| Formula | Symmetry | System | Method | Vibrational energy ħω of P in the fixed host (lowest of three modes) [meV] | Vibrational energy ħω of P in the fixed host (middle of three modes) [meV] | Vibrational energy ħω of P in the fixed host (highest of three modes) [meV] |
|---|---|---|---|---|---|---|
| AuAl2 | Fm-3m | P trapped at a vacancy of Al, P next to 4 Au and 6 Al | r2SCAN meta-GGA | 28 | 28 | 28 |